MgSnS2 in #123 by PBEsol → calculated band-gap energy 0.00 eV
TaNi7 in #225, under uniaxial strain of -3% in the [110] direction by SevenNet-0 (machine-learned potential) → atomic volume 11.5 Å³/atom
YCo2As2 in #139 by LDA → total magnetic moment per atom 0.26 μB/atom
Sr2Te3 in #2 by PET-MAD-S 1.6 (machine-learned potential) → bulk modulus B_0 32 GPa